compound & space group & case & theory & remark & result \\
\hline
TaV5Rh2 & P-4m2 & +2% biaxial strain in the (001) plane, other dimensions held & BEEF-vdW & doubtful: the average over energy may be far from the value at the Fermi level itself, and can even change the other way & density of states within about 0.2 eV of the Fermi energy 0.903 states/eV per atom \\
SrPd$_{2}$Si$_{2}$ & P4/nmm & sheared by +1.12% between the [001] and [110] axes & PBEsol & - & density of states within about 0.2 eV of the Fermi energy 0.456 states/eV per atom; strain energy E$_{s}$ 0.403 meV/atom; σ$_{shear}$ 0.643 GPa \\
TiAu$_{3}$ & Pmmn & - & PBEsol & - & density of states within about 0.2 eV of the Fermi energy 0.639 states/eV per atom \\
LaWO$_{4}$ & Cmmm & - & PBEsol+U+SOC & - & density of states within about 0.2 eV of the Fermi energy 0.402 states/eV per atom \\
stumpflite (PtSb) & - & - & r²SCAN+SOC & - & density of states within about 0.2 eV of the Fermi energy 0.449 states/eV per atom; mean magnitude of the group velocity on the Fermi surface 7.237 10⁵ m/s \\
WNi$_{8}$ & I4/mmm & - & PBEsol & - & density of states within about 0.2 eV of the Fermi energy 1.216 states/eV per atom; isotropic shear modulus μ (Hill approximation) 103.6 GPa; E$_{Hill}$ 272.9 GPa; elastic stiffness coefficient c$_{11}$ 419.6 GPa; elastic stiffness coefficient c$_{12}$ 116.5 GPa; elastic stiffness coefficient c$_{13}$ 208.3 GPa \\
W$_{4}$Ag & I4/m & - & HISS & - & density of states within about 0.2 eV of the Fermi energy 0.473 states/eV per atom; isotropic shear modulus μ (Hill approximation) 94.73 GPa; E$_{Hill}$ 255.7 GPa; elastic stiffness coefficient c$_{11}$ 410.2 GPa; elastic stiffness coefficient c$_{12}$ 182.7 GPa; elastic stiffness coefficient c$_{13}$ 233.6 GPa \\
Cu$_{4}$LiAl & C2/m & +2% [001] uniaxial strain, lateral dimensions fixed & r2SCAN & - & density of states within about 0.2 eV of the Fermi energy 0.281 states/eV per atom; strain energy E$_{s}$ 2.704 meV/atom; uniaxial stress (tension positive) 3.513 GPa \\
CoGe2 & C2/m & - & r²SCAN+rVV10 & - & density of states within about 0.2 eV of the Fermi energy 0.459 states/eV per atom \\
La$_{5}$P$_{4}$S & Immm & - & PBEsol+U+SOC & - & density of states within about 0.2 eV of the Fermi energy 0.231 states/eV per atom \\
RuNi3Ge2Si2 & Amm2 & +2% uniaxial strain along [010], other dimensions held & r2SCAN & - & density of states within about 0.2 eV of the Fermi energy 0.185 states/eV per atom; strain energy E$_{s}$ 3.115 meV/atom; uniaxial stress (tension positive) 4.221 GPa \\
tantalum disilicide (TaSi$_{2}$) & C2/m & -3% [001] uniaxial strain, lateral dimensions fixed & LDA & - & density of states within about 0.2 eV of the Fermi energy 0.570 states/eV per atom \\
CoPdAs & P4/nmm & - & LDA & - & density of states within about 0.2 eV of the Fermi energy 0.200 states/eV per atom \\
Ti$_{2}$Ga & Cmcm & - & r2SCAN & doubtful: the average over energy may be far from the value at the Fermi level itself, and can even change the other way & density of states within about 0.2 eV of the Fermi energy 0.849 states/eV per atom \\
Mo$_{4}$NbN$_{4}$ & I4/m & - & HSE06 & - & density of states within about 0.2 eV of the Fermi energy 0.210 states/eV per atom \\
TiRhAgAl & I-4m2 & on the lattice of TiCoAgAl & r²SCAN-L & - & density of states within about 0.2 eV of the Fermi energy 0.827 states/eV per atom; mean magnitude of the group velocity on the Fermi surface 2.607 10⁵ m/s \\
Y4Po3Te & Pm-3m & - & MS2 & - & density of states within about 0.2 eV of the Fermi energy 0.590 states/eV per atom \\
TaPt$_{3}$ & Pm-3m & (110) in-plane biaxial strain of +2%, no out-of-plane cell relaxation & PBEsol & - & density of states within about 0.2 eV of the Fermi energy 1.302 states/eV per atom; mean magnitude of the group velocity on the Fermi surface 2.441 10⁵ m/s; strain energy E$_{s}$ 22.32 meV/atom; average in-plane stress (σ$_{xx}$ + σ$_{yy}$)/2 (tensile > 0) 11.28 GPa \\
Nb$_{8}$Pt & Fmmm & - & LDA & - & density of states within about 0.2 eV of the Fermi energy 0.819 states/eV per atom \\
VCu2Ge & I4/mmm & +2% uniaxial strain along [110] & LDA & - & density of states within about 0.2 eV of the Fermi energy 0.805 states/eV per atom; mean magnitude of the group velocity on the Fermi surface 3.399 10⁵ m/s; strain energy E$_{s}$ 3.657 meV/atom; uniaxial stress (tension positive) 4.706 GPa \\
Ta$_{4}$RhSn & I422 & - & LDA & - & density of states within about 0.2 eV of the Fermi energy 0.820 states/eV per atom \\
TaMo$_{7}$ & P4/mmm & - & r2SCAN & - & density of states within about 0.2 eV of the Fermi energy 0.486 states/eV per atom \\
Co$_{5}$Ge & P-3m1 & under an applied pressure of 10 GPa & LDA & - & density of states within about 0.2 eV of the Fermi energy 1.675 states/eV per atom; spin polarisation in the vicinity of the Fermi level -68.78 %; maximum local spin moment 1.533 Bohr magnetons \\
V$_{5}$Mo$_{3}$ & P4/mmm & uniaxially strained by +1.2% along [001] & PBEsol & - & density of states within about 0.2 eV of the Fermi energy 1.028 states/eV per atom; strain energy E$_{s}$ 1.556 meV/atom; uniaxial stress (tension positive) 2.897 GPa \\